First-principles data

## TiSrP2O8 [P-3m1, #164]
BEEF-vdW results
mean electron effective mass: 1.26 m_e

## brannerite-type V2ZnO6, uniaxially strained by +2% along [001]
DFT-PBEsol results
remark: doubtful
mean electron effective mass: 2.01 m_e

## C4H4N8O2 [P2_1/c, #14]
rVV10 results
mean electron effective mass: 4.53 m_e

## Hg3Zn3S5Se [P1, #1]
DFT-r2SCAN results
mean electron effective mass: 0.11 m_e

## SnBe2GePAs3 [P1, #1]
DFT-r2SCAN results
mean electron effective mass: 0.33 m_e

## GaCuSr2O3S [P4/nmm, #129], [001], [110] shear strain component = +3.6%
DFT-r2SCAN results
mean electron effective mass: 0.30 m_e

## PbRhHfLi [F-43m, #216]
TASK results
remark: doubtful
mean electron effective mass: 1.92 m_e

## Al3Ga2Sc3P8 [Cmm2, #35], ε_biax = -0.8% in the (001) plane
DFT-r2SCAN results
mean electron effective mass: 0.37 m_e

## Ga2Ba3O6 [I4/mmm, #139], at 5 GPa
DFT-r2SCAN results
mean electron effective mass: 0.41 m_e

## SnCdO3 [R-3c, #167]
DFT (LDA) results
mean electron effective mass: 0.13 m_e

## Cd2LuSbO6 [C2/m], on the lattice of Ca2LuSbO6
DFT-r2SCAN results
mean electron effective mass: 0.25 m_e

## C6H6Se4 [P2_1, #4], at 2 GPa
rVV10 results
mean electron effective mass: 1.82 m_e

## demicheleite-(Br) (BiSBr)
r²SCAN+D4 results
mean electron effective mass: 0.43 m_e

## NiRbCsH4 [I-4m2, #119]
DFT-r2SCAN results
mean electron effective mass: 0.63 m_e

## Rb2CdGeTe4 [I-42m], on the lattice of Cs2CdGeTe4
DFT-r2SCAN results
mean electron effective mass: 0.45 m_e

## C12H18Cd2Cl4N6Te2 [P-1, #2]
OFR2 results
remark: doubtful
mean electron effective mass: 5.04 m_e

## alpha-O, ε_biax = -3% in the (100) plane
rVV10 results
mean electron effective mass: 2.19 m_e

## GaAgS2 [R3m, #160]
DFT-HSE06 results
mean electron effective mass: 0.31 m_e

## MoSr2CdO5 [Immm, #71]
vdW-DF2 results
mean electron effective mass: 1.31 m_e

## C26H12Se8 [P-1, #2]
HSE06+D3(BJ) results
mean electron effective mass: 2.94 m_e

## GaIn3TeSe3 [R3m, #160]
TM results
mean electron effective mass: 0.11 m_e

## PbHg2ZnTe4 [R3m]
DFT (LDA) results
mean electron effective mass: 0.11 m_e

## Zr2SOH2Br2 [Pm]
optB88-vdW results
mean electron effective mass: 1.87 m_e

## C18H4F4N4S4 [P-1, #2], at 3 GPa
HSE06+D3 results
mean electron effective mass: 1.57 m_e